Computed values

Q: What does rev-vdW-DF2 give for the band of the umbrella of CH3 bonded to Si (one mode per cell) at the reacting site after the step SiH3CH3(g) → SiH2CH3* + H* (at the two atoms of one dimer (bare Ge and bare Ge)) on Si(001)-(2×1) surface terminated with hydrogen except at the reaction site (cell area 2.4 nm²) (remark: the product may have lower forms)?
A: The harmonic vibrational frequency is 1234 cm-1.

Q: What does LAK on r2SCAN geometries give for a Zn atom (bonded to 4 O; 2.35 Å from the defect) at interstitial H (charge -1; as a hydroxyl; nearest metals Zn at 2.3 Å, Zn at 2.5 Å, Zn at 2.6 Å, In at 2.7 Å and Ga at 3.3 Å) in amorphous InGaZnO4 (remark: such values missed their lab check; a learned potential made the glass; it may ionize in a larger cell; metals trap two of the electrons, and in HSE06 such forms are almost never as stable as charge +1)?
A: The C_Q(⁶⁷Zn) is -15.5 MHz.

Task: estimate the r2SCAN+rVV10 result for the reaction O-H* + Mo(cht)(CO)3 → O-Mo(CO)3(cht·H)* (Mo(cht)(CO)3 = tricarbonyl(cycloheptatriene)molybdenum) at a full inhibitor layer of acetic acid (bound by AcOH + OH* → C2H3O2* + H2O; 3.4 per nm²) on amorphous SiO2 film surface with an areal OH density of 4.1/nm² (1.45 nm² supercell) (remark: one patch of a glass that a learned potential made; the slab has a lower form).
Answer: H–C distance of the forming or breaking bond in the activated complex 1.43 Å, Mo–O distance of the forming or breaking bond in the activated complex 3.84 Å, O–H distance of the forming or breaking bond in the activated complex 1.34 Å and Mo–C distance of the forming or breaking bond in the activated complex 2.51 Å

Q: What does r2SCAN+rVV10 give for PH3 on an a-HfO2 surface with an OH density of 6.7 nm⁻² (coverage 0.84 × 10¹⁴ cm⁻², molecular state) (remark: one small patch, and a learned potential made the glass)?
A: The Bader net charge on the adsorbed molecule or its fragments is 0.05 e and the adsorption-induced change in vacuum level, ΔE_vac is -0.20 eV.

Task: estimate the rev-vdW-DF2 result for the elementary step RuCl2(CO)2* + * → RuCl2(CO)* + CO* on Ru(0001) (remark: this method missed its lab check).
Answer: reaction barrier measured from the adsorbed reactant 0.51 eV

Task: estimate the HSE06 on r2SCAN+rVV10 geometries result for GaN with 41.7% cation-site Sc doping in the layered-hexagonal (h-BN-type) phase, layers held planar (εxx = εyy = +1% referred to the wurtzite phase's (0001) plane, one SQS realization, Ga28Sc20N48) (remark: this method missed its lab check).
Answer: calculated band gap (counting any defect levels) 2.9 eV